Computed values

We ran PBEsol+D3 on cubic Sr<sub>3</sub>BaPo<sub>4</sub> in No. 221 and found that its bulk modulus is 37 GPa.